r2SCAN+rVV10 gives a 3-atom Cu cluster on Ru(0001), with a full layer of H in fcc hollows (lowest-lying isomer found, unreacted with the support) (remark: this method missed its lab check; rests on an intact structure that is metastable against reacting with the surface) an energy to detach one atom as an isolated adatom of 0.95 eV.
r2SCAN gives an O atom (bonded to 1 In and 2 Ga; to 1 In and 3 Ga without the defect; 2.02 Å from the defect) at an O vacancy (charge 0; the missing O was bonded to 2 Ga and 1 Zn; nearest metals Ga at 1.3 Å, Zn at 1.9 Å, Ga at 2.5 Å, Ga at 3.1 Å and Zn at 3.4 Å) in InGaZnO4 with an amorphous structure (remark: not checked against measurements; a learned potential made the glass; with the core hole its sign may differ) an initial-state O 1s binding-energy shift (relative to its element's mean in the defect-free film) of -0.07 eV and an initial-state O 1s binding-energy shift (relative to the same atom without the defect) of 0.19 eV.
ωB97M-V//ωB97X-D3(BJ) (ωB97X-V for some structures) gives the reactant complex of the gas-phase oxidative addition Ru(PhEt) + CH3CH2I → Ru(C2H5)(PhEt)I (triplet; PhEt: ethylbenzene) (remark: not checked against measurements) an enthalpy at 298 K relative to the separated reactants of -88.1 kJ/mol.
rev-vdW-DF2 gives MoOI3* → MoI3* + O* on the Si-terminated Mo3Si(110) surface (remark: this method missed its lab check) an activation barrier from the adsorbed reactant of 0.74 eV.
TASK on r2SCAN geometries gives Te-doped GaN (P63mc, 2.78% of N sites substituted, 1.2×10²¹ cm⁻³) (without spin-orbit coupling, periodic arrangement of neutral dopant atoms, undoped bulk r2SCAN cell dimensions) (remark: not checked against measurements) a number of free electrons per dopant of 1.
transition-state theory on optB88-vdW//r2SCAN+rVV10 predicts that aniline adsorbed on adsorbate-free amorphous HfO2 (cell footprint 1.19 nm²) (remark: not checked against measurements; one patch of a glass that a learned potential made) has a Arrhenius activation energy of molecular desorption (250 °C) of 1.96 eV, a log10 of the rate constant of molecular desorption in s⁻¹ (150 °C) of -5.2, a log10 of the rate constant of molecular desorption in s⁻¹ (250 °C) of -0.7, a log10 of the rate constant of molecular desorption in s⁻¹ (350 °C) of 2.3 and a log10 of the rate constant of molecular desorption in s⁻¹ (450 °C) of 4.5.
r2SCAN+rVV10 predicts that one Ru atom on free-standing pristine monolayer 1H-WSe2 (remark: this method missed its lab check) has a binding energy (at its deepest site, against the free atom, positive if bound) of 2.18 eV, an energy relative to the free atom (at the transition state for passing through) of -0.58 eV, an energy relative to bulk Ru (at its deepest site) of 4.50 eV and an energy relative to bulk Ru (at the transition state for passing through) of 6.09 eV.
HSE06 gives P on O's site in alpha-Al2O3 (space group R-3c) (charge 0, spin 1/2, about C2 symmetry, nucleus: Al with 6 O at 1.86 to 1.97 Å, 4.71 Å from the atom with the most spin, mean of 2 alike) (remark: the isotropic part lacks core polarization) an isotropic ²⁷Al hyperfine coupling a of 10.9 MHz and an axial ²⁷Al hyperfine coupling b (A∥ = a + 2b) of 1.29 MHz.
DD-r2SCAN predicts that the O(N)-Li(Al) associate in wurtzite aluminum nitride (space group P63mc) (lowest formation energy configuration for each q) (remark: the spin is unsure; not checked against measurements) has a relaxation volume (charge +1, Fermi level at the valence band top) of 2.8 Å³, a relaxation volume (charge +1, Fermi level at the conduction band bottom) of 9.9 Å³, a slope of the formation energy with tensile biaxial strain in the (001) plane (charge +1, Fermi level at the valence band top) of 20 meV/%, a slope of the formation energy with tensile strain under uniaxial stress along [100] (charge +1, Fermi level at the valence band top, minimum over orientations) of -6 meV/% and a slope of the formation energy with tensile strain under uniaxial stress along [100] (charge +1, Fermi level at the valence band top, maximum over orientations) of 33 meV/%.
r2SCAN+rVV10//rev-vdW-DF2 predicts that CO on O/Ir(111) at an O precoverage of 9.7 atoms/nm² (1.03 nm² of surface per periodic cell) (remark: the same calculation in rev-vdW-DF2 missed its lab check on clean surfaces; the layer rearranges into a higher form than its reference, and a lower one may exist; the search may have missed a lower arrangement of the layer) has an adsorption energy (negative if bound) of -1.78 eV and a change in adsorption energy from the clean surface (positive if weaker) of 0.65 eV.
ωB97X-D3(BJ) predicts that the transition state of the gas-phase abstraction Si(CH3)3(N(CH3)2) + CH3 → Si(CH2)(CH3)2(N(CH3)2) + CH4 (doublet path) has a magnitude of the imaginary frequency of 1801 cm-1, a total Hirshfeld charge on the first reactant's atoms of 0.01 e and a net spin population on the first reactant's atoms of 0.49.
PBE0-D3(BJ)/SMD//B3LYP-D4 predicts that Si-Si bond oxidation in an aqueous medium with HO2⁻ as the oxidant (silicon represented by a SiH2(OH)-Si(SiH3)3 cluster) (extra explicit H2O: 3, etchant: 1 mol/L, reaction type: multistep oxidation) (remark: this method missed its lab check) has a Gibbs energy of the reactant complex relative to the separated reactants (25 °C) of -21.2 kJ/mol, a Gibbs energy of the first transition state relative to the separated reactants (Si-O forms, 25 °C) of 24.1 kJ/mol, a Gibbs energy of the intermediate relative to the separated reactants (adduct, 25 °C) of -0.6 kJ/mol, a Gibbs energy of the second transition state relative to the separated reactants (Si-O forms, Si-Si breaks and O-O breaks, 25 °C) of 5.5 kJ/mol and a Gibbs energy of the product complex relative to the separated reactants (25 °C) of -489.5 kJ/mol.